RPBE//rev-vdW-DF2 predicts that the reaction HCOOH* → COOH* + H* on Mo(110) precovered with 1.7 (CH3)3CN per nm² (1.75 nm² cell) (remark: the clean surface's cell may differ in width) has a transition-state energy relative to that on the clean surface, both referenced to the gas phase of -0.05 eV.
r2SCAN+rVV10//rev-vdW-DF2 gives Ru(CO)₄* → Ru(CO)₃* + CO* on Ru(0001) precovered with 5.9 O atoms/nm² (simulation cell of 1.02 nm² in the surface plane) (remark: the same calculation in rev-vdW-DF2 missed its lab check on clean surfaces' barriers; the layer rearranges into a higher form than its reference, and a lower one may exist; the clean surface's value is doubtful) a transition-state energy relative to that on the clean surface, both referenced to the gas phase of 1.15 eV.